DFT results

- wurtzite CuCl (P63mc), +1.6% uniaxial strain along [1-100]: RPBE calculated energy gap 0.57 eV [observed: unstrained CuCl (F-43m): band gap 3.35 eV (bulk)]
- Pb₂GeSiO₈ (Cmm2), (010) biaxial strain, ε = +1%: PET-MAD-S 1.6 (machine-learned potential) E_strain 3.333 meV/atom, ⟨σ∥⟩ (tension positive) 4.789 GPa
- Pd₈GeSi₇ (Pm): r2SCAN meta-GGA (remark: doubtful: it includes the strain energy of another functional's geometry) enthalpy of formation -0.50 eV atom⁻¹
- BaSrTi2O6 (Amm2), +2% biaxial strain in the (001) plane: DFT (PBEsol) (remark: without LO-TO splitting) top zone-centre optical mode 659 cm^-1
- TaNbO₅ (Pmn2₁), (001) biaxial strain, ε = +1.6%: DFT (PBE) mean atomic volume 14.5 Å³/atom
- AuNiPdSn (P3m1): PET-OMat-S (machine-learned potential) mean atomic volume 18.6 Å³/atom
- CoPtBr4, sheet: DFT (PBEsol) electron work function 4.93 eV
- Ga₃P₂As (I4̄m2): DFT (PBEsol) length of lattice vector a 3.900 angstrom, cell parameter along the c axis 16.51 angstrom, mass density 4.577 g cm⁻³, mean nearest-neighbour distance 2.377 angstrom
- Sb₄Se₃S₃ (Pmn2₁), (010) biaxial strain, ε = -1.6%: DFT-LDA direction-averaged hole mass mh (harmonic mean) 0.560 m_e, E_strain 3.513 meV/atom, ⟨σ∥⟩ (tension positive) -1.433 GPa
- Pb₂SnTiO₆ (P2₁/c), (001) biaxial strain, ε = -1.5%: DFT (PBEsol) longest Pb–X distance (X = first-shell neighbor) 2.891 angstrom, strain along the (001) plane normal 1.335 %
- Rb₃CrV₂O₈ (P3̄m1): PBE+U magnetization M 0.00 Bohr magnetons per atom
- Li₂AgAl₃O₆ (C2/m): PW91 CBM effective mass 0.45 m_e